{"formula": "an O vacancy near the interface of GeO2 on Ge(001)", "case": "5.1 Å into the amorphous GeO2 from interface 2, total charge 0, reaction: Ge-Ge + HF → Ge-F + H-Ge", "xc": "HSE06", "remark": "one path at one site in one model; may include a change elsewhere in the stack; not checked against measurements", "relative energy of the initial state (zero: separated neutral site and HF gas molecule) [eV]": -0.32, "transition-state energy relative to the isolated neutral site and gas-phase HF [eV]": 0.78, "E_FS relative to neutral site + HF(g) [eV]": -1.21}
{"formula": "a regular Si-O bond near the interface of amorphous La2O3 on amorphous SiO2", "case": "2.7 Å into the amorphous SiO2 from interface 1, total charge 0, reaction: among the atoms of Si-O + HF, a step that breaks La-F, La-O, La-O, La-O, La-F, O-Si and O-H and forms La-O, La-O, La-O, La-O, La-H, O-H and Si-F", "xc": "HSE06", "remark": "one path at one site in one model; may include a change elsewhere in the stack; not checked against measurements", "relative energy of the initial state (zero: separated neutral site and HF gas molecule) [eV]": -1.20, "E_FS relative to neutral site + HF(g) [eV]": -0.73}
{"formula": "a regular Al-O bond near the interface of amorphous Al2O3 on monolayer MoS2", "case": "2.1 Å into the amorphous Al2O3 from interface 1, total charge 0, reaction: among the atoms of Al-O + HF, a step that breaks Al-O, Al-O, Al-O and O-H and forms Al-O, Al-O and O-H", "xc": "HISS", "remark": "one path at one site in one model; may include a change elsewhere in the stack; not checked against measurements", "relative energy of the initial state (zero: separated neutral site and HF gas molecule) [eV]": 0.12, "E_FS relative to neutral site + HF(g) [eV]": -0.24}